Calculated properties

compound & method & Debye temperature θ$_{D}$ [K] & experimental value \\
\hline
B1 RbCl & HSEsol & 176 & Debye temperature = 165 K (calorimetric, limit T to 0 K) \\